At the r2SCAN+U level, Fe2ScTiO6 [R3] shows a titanium site moment of 0.04 Bohr magnetons.
At the r2SCAN+U level, Cu3TiO4 [P21/c] shows a G of 40.9 GPa, a Young modulus of 112 GPa, a Poisson's ratio of 0.37, a mass per unit volume of 5.51 g/cm3, a bulk modulus (K) of 130 GPa and an A^U of 2.4.
According to DFT-r2SCAN, BaAg3Al5 [Cmcm] has a ρλ figure of merit along the worst transport axis of 31.3 ×10⁻¹⁶ Ω m².
At the DFT-r2SCAN level, Ba2Sr5 [C2/m] shows a calculated band gap E_g of 0.00 eV.